Simulation summary

amorphous In-Ga-Zn-O (In:Ga:Zn = 1:1:2), O atom (bonded to 3 In and 1 Zn; 3.58 Å from the defect) at interstitial H (charge -1; as a hydroxyl; nearest metals Zn at 2.5 Å, Zn at 2.6 Å, Ga at 2.7 Å, In at 2.9 Å and Zn at 3.0 Å); DFT (r2SCAN) (remark: such values missed their lab check; a learned potential made the glass; metals trap two of the electrons, and in HSE06 such forms are almost never as stable as charge +1; includes a lasting rearrangement of the glass); ¹⁷O quadrupole coupling C_Q (eQV_zz/h): -2.84 MHz; η$_Q$: 0.46
amorphous In-Ga-Zn-O (In:Ga:Zn = 1:4:1), O atom (bonded to 1 In and 2 Ga; 2.94 Å from the defect) at interstitial H (charge -1; as a hydroxyl; nearest metals Ga at 2.4 Å, Ga at 2.7 Å, In at 2.8 Å, In at 3.0 Å and Ga at 3.1 Å); LAK on r2SCAN geometries (remark: such values missed their lab check; a learned potential made the glass; metals trap two of the electrons, and in HSE06 such forms are almost never as stable as charge +1); ¹⁷O quadrupole coupling C_Q (eQV_zz/h): -4.27 MHz
a-InGaO (In:Ga = 2:1), O atom (bonded to 1 In and 2 Ga; 2.37 Å from the defect) at an O vacancy (charge +2; the missing O was bonded to 1 In and 2 Ga; nearest metals Ga at 2.1 Å, Ga at 2.2 Å, In at 2.3 Å, Ga at 3.2 Å and In at 3.5 Å); LAK on r2SCAN geometries (remark: such values missed their lab check; a learned potential made the glass); ¹⁷O quadrupole coupling C_Q (eQV_zz/h): 5.57 MHz
amorphous In-Ga-Zn oxide (In:Ga:Zn = 1:3:6), O atom (bonded to 2 Ga and 1 Zn at 1.82 to 1.95 Å), defect-free, quenched sample 6; HSE06 on r2SCAN geometries (remark: such values missed their lab check; a learned potential made the glass); ¹⁷O quadrupole coupling C_Q (eQV_zz/h): 4.26 MHz
amorphous In-Zn oxide (In:Zn = 1:2), O atom (bonded to 1 In and 3 Zn; 2.92 Å from the defect) at interstitial H (charge -1; as a hydroxyl; nearest metals Zn at 2.5 Å, Zn at 2.5 Å, In at 2.7 Å, In at 2.9 Å and Zn at 3.0 Å); HSE06 on r2SCAN geometries (remark: such values missed their lab check; a learned potential made the glass; it may ionize in a larger cell; metals trap two of the electrons, and in HSE06 such forms are almost never as stable as charge +1; includes a lasting rearrangement of the glass); ¹⁷O quadrupole coupling C_Q (eQV_zz/h): 3.26 MHz
amorphous In-Ga oxide (In:Ga = 1:5), O atom (bonded to 1 In and 2 Ga; 2.47 Å from the defect) at an O vacancy (charge +2; the missing O was bonded to 1 In and 2 Ga; nearest metals In at 2.3 Å, Ga at 2.5 Å, Ga at 2.9 Å, Ga at 3.1 Å and Ga at 3.3 Å); LAK on r2SCAN geometries (remark: such values missed their lab check; a learned potential made the glass; includes a lasting rearrangement of the glass); ¹⁷O quadrupole coupling C_Q (eQV_zz/h): 6.04 MHz
amorphous In-Zn oxide (In:Zn = 2:1), O atom (bonded to 2 In and 2 Zn; to 3 In and 2 Zn without the defect; 2.83 Å from the defect) at an O vacancy with one H 2.8 Å away (charge -1; as H on metal; the missing O was bonded to 3 In; the metals nearest to the vacant site are In at 1.4 Å, Zn at 2.0 Å, Zn at 2.4 Å, In at 2.5 Å and Zn at 3.2 Å); HSE06 on r2SCAN geometries (remark: such values missed their lab check; a learned potential made the glass; the structure isn't a minimum in HSE06; it may ionize in a larger cell; metals trap two of the electrons, and in HSE06 such forms are almost never as stable as charge +1); ¹⁷O quadrupole coupling C_Q (eQV_zz/h): 5.28 MHz
amorphous InGaZnO4 of low density (5.24 g/cm³), O atom (neighbours Ga at 1.81 Å (which has 4 O), In at 2.06 Å (5 O), In at 2.11 Å (6 O); 2.13 Å from the defect) at an O vacancy (charge +2; the missing O was bonded to 1 In, 1 Ga and 1 Zn; nearest metals Ga at 2.4 Å, In at 2.5 Å, Zn at 2.6 Å, Ga at 2.8 Å and Zn at 3.3 Å); LAK on r2SCAN geometries (remark: such values missed their lab check; a learned potential made the glass); ¹⁷O quadrupole coupling C_Q (eQV_zz/h): 4.79 MHz; η$_Q$: 0.19
amorphous In-Ga-Zn-O (In:Ga:Zn = 4:1:1), O atom (bonded to 5 In; 2.71 Å from the defect) at interstitial H (charge -1; as H on metal; nearest metals Ga at 1.6 Å, In at 2.0 Å, In at 3.1 Å, In at 3.3 Å and In at 3.4 Å); DFT (r2SCAN) (remark: such values missed their lab check; a learned potential made the glass; usually not the lowest form at this charge; includes a lasting rearrangement of the glass); ¹⁷O quadrupole coupling C_Q (eQV_zz/h): 1.60 MHz; η$_Q$: 0.83
amorphous In-Ga-Zn oxide (In:Ga:Zn = 2:3:1), O atom (bonded to 4 In; 3.64 Å from the defect) at an O vacancy (charge 0; the missing O was bonded to 2 In, 1 Ga and 1 Zn; nearest metals Zn at 1.6 Å, Ga at 1.7 Å, In at 2.4 Å, In at 2.6 Å and In at 3.5 Å); LAK on r2SCAN geometries (remark: such values missed their lab check; a learned potential made the glass; the sign means little, as η is near 1); ¹⁷O quadrupole coupling C_Q (eQV_zz/h): 1.55 MHz
a-InZnO (In:Zn = 1:1), O atom (bonded to 1 In and 2 Zn; 1.66 Å from the defect) at interstitial H (charge -1; as a hydroxyl; nearest metals Zn at 2.3 Å, In at 2.5 Å, Zn at 2.5 Å, Zn at 2.7 Å and In at 3.0 Å); HSE06 on r2SCAN geometries (remark: such values missed their lab check; a learned potential made the glass; it may ionize in a larger cell; metals trap two of the electrons, and in HSE06 such forms are almost never as stable as charge +1; includes a lasting rearrangement of the glass; the sign means little, as η is near 1); ¹⁷O quadrupole coupling C_Q (eQV_zz/h): -4.54 MHz
amorphous In-Ga-Zn oxide (In:Ga:Zn = 1:2:1), O atom (bonded to 1 In, 2 Ga and 1 Zn; 2.91 Å from the defect) at an O vacancy holding one H (charge -1; as H on metal; the missing O was bonded to 1 In and 2 Ga; nearest metals Ga at 1.9 Å, In at 2.0 Å, Ga at 2.5 Å, Zn at 2.7 Å and In at 3.1 Å); HSE06 on r2SCAN geometries (remark: such values missed their lab check; a learned potential made the glass; metals trap two of the electrons, and in HSE06 such forms are almost never as stable as charge +1; includes a lasting rearrangement of the glass); ¹⁷O quadrupole coupling C_Q (eQV_zz/h): -2.38 MHz
amorphous In-Ga-Zn oxide (In:Ga:Zn = 2:1:3), O atom (bonded to 1 In and 2 Zn; 2.77 Å from the defect) at an O vacancy (charge 0; the missing O was bonded to 3 In and 1 Zn; nearest metals In at 1.7 Å, Zn at 1.9 Å, In at 2.5 Å, In at 2.6 Å and In at 3.2 Å); HSE06 on r2SCAN geometries (remark: such values missed their lab check; a learned potential made the glass; includes a lasting rearrangement of the glass); ¹⁷O quadrupole coupling C_Q (eQV_zz/h): 4.98 MHz
amorphous In-Ga oxide (In:Ga = 1:1), O atom (bonded to 1 In and 2 Ga; 2.24 Å from the defect) at an O vacancy (charge +2; the missing O was bonded to 3 In and 1 Ga; nearest metals In at 2.4 Å, In at 2.5 Å, Ga at 2.7 Å, In at 2.7 Å and Ga at 3.2 Å); HSE06 on r2SCAN geometries (remark: such values missed their lab check; a learned potential made the glass; the structure isn't a minimum in HSE06); ¹⁷O quadrupole coupling C_Q (eQV_zz/h): 4.97 MHz
Ga$_2$O$_3$ (amorphous), O atom (bonded to 3 Ga at 1.84 to 2.13 Å) (the higher in coupling of 2 such), defect-free, quenched sample 7; DFT (r2SCAN) (remark: such values missed their lab check; a learned potential made the glass); ¹⁷O quadrupole coupling C_Q (eQV_zz/h): 5.11 MHz; η$_Q$: 0.30
amorphous In-Ga-Zn-O (In:Ga:Zn = 3:1:1), O atom (bonded to 3 In; 3.66 Å from the defect) at an O vacancy holding one H (charge +1; as H on metal; the missing O was bonded to 3 In and 1 Zn; nearest metals In at 2.1 Å, In at 2.2 Å, Zn at 2.2 Å, In at 2.4 Å and Ga at 2.9 Å); DFT (r2SCAN) (remark: such values missed their lab check; a learned potential made the glass); ¹⁷O quadrupole coupling C_Q (eQV_zz/h): 3.54 MHz; η$_Q$: 0.60
amorphous In-Ga-Zn-O (In:Ga:Zn = 1:3:2), O atom (bonded to 1 In, 2 Ga and 1 Zn; to 1 In, 1 Ga and 1 Zn without the defect; 3.60 Å from the defect) at an O vacancy holding one H (charge +1; as H on metal; the missing O was bonded to 2 Ga and 2 Zn; nearest metals Zn at 1.7 Å, Ga at 1.9 Å, Ga at 2.3 Å, Zn at 2.4 Å and Ga at 3.4 Å); DFT (r2SCAN) (remark: such values missed their lab check; a learned potential made the glass); ¹⁷O quadrupole coupling C_Q (eQV_zz/h): -2.91 MHz; η$_Q$: 0.52
a-GaZnO (Ga:Zn = 5:1), O atom (bonded to 2 Ga and 1 Zn; 3.37 Å from the defect) at an O vacancy (charge +2; the missing O was bonded to 3 Ga; nearest metals Ga at 2.0 Å, Ga at 2.2 Å, Ga at 2.2 Å, Ga at 3.1 Å and Ga at 3.6 Å); HSE06 on r2SCAN geometries (remark: such values missed their lab check; a learned potential made the glass); ¹⁷O quadrupole coupling C_Q (eQV_zz/h): 5.37 MHz
amorphous In-Ga-Zn-O (In:Ga:Zn = 3:2:1), O atom (bonded to 2 In and 1 Zn; to 3 In and 1 Zn without the defect; 2.79 Å from the defect) at an O vacancy (charge +2; the missing O was bonded to 2 In and 1 Ga; nearest metals Ga at 2.3 Å, In at 2.5 Å, In at 2.6 Å, Zn at 2.9 Å and In at 3.1 Å); DFT (r2SCAN) (remark: such values missed their lab check; a learned potential made the glass); ¹⁷O quadrupole coupling C_Q (eQV_zz/h): 2.97 MHz; η$_Q$: 0.39
amorphous In-Ga-Zn-O (In:Ga:Zn = 4:2:3), O atom (bonded to 2 In and 1 Ga; 2.53 Å from the defect) at an O vacancy with one H 2.7 Å away (charge -1; as H on metal; the missing O was bonded to 1 In, 1 Ga and 1 Zn; the metals nearest to the vacant site are Zn at 1.8 Å, In at 1.8 Å, In at 2.8 Å, In at 2.9 Å and Ga at 3.1 Å); HSE06 on r2SCAN geometries (remark: such values missed their lab check; a learned potential made the glass; metals trap two of the electrons, and in HSE06 such forms are almost never as stable as charge +1); ¹⁷O quadrupole coupling C_Q (eQV_zz/h): 4.98 MHz
amorphous In-Ga-Zn-O (In:Ga:Zn = 5:1:6), O atom (bonded to 2 In and 2 Zn at 1.98 to 2.35 Å), defect-free, quenched sample 7; HSE06 on r2SCAN geometries (remark: such values missed their lab check; a learned potential made the glass); ¹⁷O quadrupole coupling C_Q (eQV_zz/h): 2.37 MHz
amorphous In-Ga oxide (In:Ga = 1:2), O atom (bonded to 1 In and 3 Ga; 3.75 Å from the defect) at an O vacancy holding two H (charge +2; as one H on metal and a hydroxyl; the missing O was bonded to 1 In and 2 Ga; nearest metals Ga at 1.9 Å, In at 2.2 Å, Ga at 2.5 Å, Ga at 2.8 Å and Ga at 3.6 Å); HSE06 on r2SCAN geometries (remark: such values missed their lab check; a learned potential made the glass); ¹⁷O quadrupole coupling C_Q (eQV_zz/h): 1.46 MHz
amorphous Ga-Zn oxide (Ga:Zn = 1:5), O atom (neighbours Ga at 1.91 Å (which has 4 O), Zn at 1.96 Å (4 O), Zn at 1.98 Å (3 O), Zn at 1.98 Å (3 O); 2.64 Å from the defect) at an O vacancy holding one H (charge +1; as H on metal; the missing O was bonded to 5 Zn; nearest metals Zn at 2.1 Å, Zn at 2.1 Å, Zn at 2.4 Å, Zn at 2.4 Å and Zn at 2.8 Å); LAK on r2SCAN geometries (remark: such values missed their lab check; a learned potential made the glass; the sign means little, as η is near 1); ¹⁷O quadrupole coupling C_Q (eQV_zz/h): -2.42 MHz; η$_Q$: 0.94
a-GaZnO (Ga:Zn = 1:1), O atom (bonded to 1 Ga and 3 Zn; 3.19 Å from the defect) at interstitial H (charge +1; as a hydroxyl; nearest metals Zn at 2.4 Å, Zn at 2.5 Å, Zn at 2.5 Å, Ga at 3.0 Å and Zn at 3.0 Å); LAK on r2SCAN geometries (remark: such values missed their lab check; a learned potential made the glass); ¹⁷O quadrupole coupling C_Q (eQV_zz/h): 1.43 MHz
amorphous In-Ga-Zn-O (In:Ga:Zn = 3:1:2), O atom (bonded to 3 In and 2 Zn; 3.95 Å from the defect) at an O vacancy holding two H (charge 0; as two H on metals; the missing O was bonded to 1 In and 2 Zn; nearest metals Zn at 2.0 Å, In at 2.0 Å, Zn at 2.3 Å, In at 3.2 Å and Ga at 3.5 Å); DFT (r2SCAN) (remark: such values missed their lab check; a learned potential made the glass; the sign means little, as η is near 1); ¹⁷O quadrupole coupling C_Q (eQV_zz/h): 2.44 MHz; η$_Q$: 1
a-GaZnO (Ga:Zn = 2:1), O atom (bonded to 2 Ga and 1 Zn at 1.82 to 1.91 Å), defect-free, quenched sample 8; DFT (r2SCAN) (remark: such values missed their lab check; a learned potential made the glass); ¹⁷O quadrupole coupling C_Q (eQV_zz/h): 4.46 MHz; η$_Q$: 0.46
amorphous In-Ga-Zn-O (In:Ga:Zn = 10:1:1), O atom (bonded to 2 In and 1 Ga at 1.83 to 2.20 Å), defect-free, quenched sample 5; HSE06 on r2SCAN geometries (remark: such values missed their lab check; a learned potential made the glass); ¹⁷O quadrupole coupling C_Q (eQV_zz/h): 4.36 MHz
a-GaZnO (Ga:Zn = 1:2), O atom (bonded to 2 Ga and 1 Zn at 1.85 to 1.95 Å), defect-free, quenched sample 7; DFT (r2SCAN) (remark: such values missed their lab check; a learned potential made the glass); ¹⁷O quadrupole coupling C_Q (eQV_zz/h): 6.01 MHz; η$_Q$: 0.13
a-InZnO (In:Zn = 1:5), O atom (bonded to 4 Zn; 2.77 Å from the defect) at interstitial H (charge -1; as H on metal; nearest metals Zn at 1.6 Å, Zn at 1.7 Å, Zn at 2.4 Å, Zn at 2.5 Å and In at 3.1 Å); LAK on r2SCAN geometries (remark: such values missed their lab check; a learned potential made the glass; usually not the lowest form at this charge); ¹⁷O quadrupole coupling C_Q (eQV_zz/h): 2.49 MHz